Computed values

formula & space group & system & method & near-Fermi-level density of states (DOS, window half-width ≈ 0.4 eV) [states/eV per atom] \\
\hline
PdTeSe & P3m1 & neutral vacancy on the tellurium sublattice, 27 atoms per supercell & DFT (PBE) & 0.479 \\